{"compound": "TiSn2Se6", "space_group": "C2/m", "method": "rVV10", "enthalpy of formation [eV atom⁻¹]": -0.51}
{"compound": "HgPbS2", "space_group": "P3m1", "method": "GGA-PBEsol", "enthalpy of formation [eV atom⁻¹]": -0.23}
{"compound": "CuZr4", "space_group": "I4/mmm", "method": "r²SCAN", "enthalpy of formation [eV atom⁻¹]": -0.06}
{"compound": "CuRh2Nb", "space_group": "Fm-3m", "method": "optB86b-vdW", "enthalpy of formation [eV atom⁻¹]": -0.34}
{"compound": "TaZrSi4", "space_group": "Cm", "method": "WC", "remark": "doubtful: it includes the strain energy of another functional's geometry", "enthalpy of formation [eV atom⁻¹]": -0.15}
{"compound": "HgLi2GeS2Te2", "space_group": "Fmm2", "method": "r²SCAN", "enthalpy of formation [eV atom⁻¹]": -0.66}
{"compound": "HfSi", "space_group": "Fm-3m", "method": "RPA@r²SCAN", "enthalpy of formation [eV atom⁻¹]": -0.46, "measured": "HfSi (Pnma): formation enthalpy = -142.26 kJ/mol, or -0.73719 eV/atom"}
{"compound": "PrMn2SiGe", "space_group": "Cmcm", "method": "PET-OMat-S (machine-learned potential)", "enthalpy of formation [eV atom⁻¹]": -0.53}